Computed values

a-InGaZnO4, O atom (bonded to 1 In and 2 Ga; 3.10 Å from the defect) at an O vacancy (charge +2; the missing O was bonded to 2 In and 1 Ga; nearest metals Ga at 2.4 Å, In at 2.5 Å, In at 2.5 Å, Ga at 3.0 Å and Zn at 3.1 Å) / LAK on r²SCAN geometries (remark: such values missed their lab check; a learned potential made the glass) / electric quadrupole coupling constant C_Q of the O-17 nucleus 4.19 MHz